Computed values

- Ga2InGe3 (P6/mmm, No. 191): r2SCAN volume 19.9 Å³ per atom
- Ta2Se5 (P2_1/m, No. 11): r²SCAN+rVV10 volume 22.5 Å³ per atom
- AgMoPO4F2 (P2_12_12_1, No. 19): r²SCAN+U net moment 0.22 μB per atom
- Ta2WO8 (Cm): r2SCAN volume 13.8 Å³ per atom
- lithium alanate (P2_1/c, No. 14): HSE06 computed least direct gap 5.46 eV
- (011)-oriented LaCs2F5 surface (Pnma, No. 62), differently terminated: r2SCAN surface energy 0.34 J/m²
- Ti2Li3CsF12 (P312, No. 149): r2SCAN net moment 0.00 μB per atom
- D024 Pt3Zr: r2SCAN density 17.25 g/cm³, energy above competing phases -140 meV/atom, cohesive energy 6.80 eV/atom, states at Fermi level 0.11 per eV per atom
- aluminum orthoarsenate (I-4, No. 82): the RPA on two polymorphs (on r²SCAN's orbitals) energy above the other structure by the RPA 20 meV per atom
- Pd3Nd2Sb4 (P2_1/m, No. 11): r²SCAN+rVV10 energy of formation -0.91 eV per atom
- IrLiK2H6 (P-3m1, No. 164): r2SCAN density 3.37 g/cm³, energy above competing phases -42 meV/atom, cohesive energy 2.97 eV/atom
- NiAs-type iron monosulfide: r²SCAN+rVV10 computed band gap 0.14 eV [measured: FeS (phase not stated): band gap = 0.1 eV]
- FeCoLi4S4 (I-4, No. 82): r2SCAN density 2.69 g/cm³, energy above competing phases 100 meV/atom, cohesive energy 3.78 eV/atom
- V3O4 (I41/amd): HSE06 mean altermagnetic splitting in HSE06 0.083 eV
- IrGa2O5 (C2/m, No. 12): r2SCAN volume 10.6 Å³ per atom
- Sb4Se3 (R-3m): optB86b-vdW net moment 0.00 μB per atom
- Mg2SiTe4 (P-42c, No. 112): r²SCAN+rVV10 density 3.52 g/cm³, cohesive energy 3.13 eV/atom
- GeV3OS4 (P-1, No. 2): r²SCAN+rVV10 energy of formation -1.26 eV per atom
- Mo4MnCoNiB7N7Se2S6Cl6 (P-3, No. 147): r²SCAN+rVV10 bulk modulus 61 GPa
- Ca2SbN3 (C2/m, No. 12): r2SCAN shear modulus 98 GPa, Young's modulus 237 GPa
- (10-10)-oriented AlScCO surface (P6_3mc, No. 186): r2SCAN surface energy 1.62 J/m²
- KTiC2N4 (P-3m1, No. 164): r2SCAN shear modulus 26 GPa, Young's modulus 69 GPa
- FeNbO2F4 (P21): r²SCAN+U+rVV10 volume 13.2 Å³ per atom
- SnOHBr (P2_1/m, No. 11): r²SCAN+rVV10 density 4.50 g/cm³, energy above competing phases 22 meV/atom, cohesive energy 3.60 eV/atom